Q: What does vdW-DF-cx give for Ge5Se7 in C2/m (remark: doubtful)?
A: The density of states within about 0.4 eV of the Fermi energy is 0.284 states/eV per atom.